Simulation summary

MACE-MPA-0 (machine-learned potential) run on NbMo6 (space group R-3m, #166) finished: bulk elastic modulus = 308 GPa
SOGGA11-X run on Ga2AsBi (space group I-42d), at 3 GPa (remark: doubtful: the k-mesh, or the interpolation on it, may be too coarse) finished: average volume per atom = 25.8 Å^3/atom
SevenNet-0 (machine-learned potential) run on YNiSb (space group F-43m, #216) finished: G_H = 32.39 GPa, Young's modulus E in the Hill approximation = 86.97 GPa, elastic modulus C11 = 154.2 GPa, elastic modulus C12 = 61.03 GPa, elastic modulus C44 = 25.30 GPa, Poisson's ratio (Hill) = 0.343
PET-OMAD-S+D3(BJ) (machine-learned potential) run on Ga7AlTe3Se5 (space group P3m1, #156) finished: average volume per atom = 24.8 Å^3/atom
HISS run on SrRh2O6 (space group P-31m, #162) finished: DOS within ~0.2 eV of E_F = 0.198 states/eV per atom, electron spin polarization in an energy window around E_F = -100 %, highest spin magnetic moment among all atomic sites = 0.902 μB
LDA run on TiCr2Pt9 (space group P4/mmm, #123) finished: net magnetization = 0.46 μ_B/atom
r²SCAN run on Pt4Cu3 (space group R3) finished: average volume per atom = 13.9 Å^3/atom
r²SCAN run on Be2PN3 (space group Cmc21, #36) finished: electron band mass = 0.56 m_0